Task: estimate the ωB97M-V/SMD//B3LYP-D4 with no outer waters result for [Au(C3H4N2)(H2O)]⁺(aq) (linear, singlet, ligand bound by 1 ring N, protonated at ring N; ligand, in any protonation state: imidazole).
Answer: Au IAO atomic charge 0.53 e, intrinsic atomic orbital charge on the imidazole ligand 0.29 e, net charge on the water ligand from IAO population analysis 0.18 e and highest IAO charge on any H atom 0.453 e

Q: What does ωB97M-V/SMD//B3LYP-D4 with no outer waters give for [Au(H2O)2]⁺(aq) (linear, singlet)?
A: The Au IAO atomic charge is 0.61 e, the average intrinsic atomic orbital (IAO) charge per coordinated water molecule is 0.20 e and the highest IAO charge on any H atom is 0.456 e.

Task: estimate the ωB97M-V/SMD//B3LYP-D4 with no outer waters result for [Au(C2H3O2)(H2O)]⁰(aq) (linear, singlet, ligand bound by 1 carboxyl O; ligand, in any protonation state: acetate).
Answer: Au IAO atomic charge 0.54 e, intrinsic atomic orbital charge on the acetate ligand -0.72 e, net charge on the water ligand from IAO population analysis 0.18 e and highest IAO charge on any H atom 0.453 e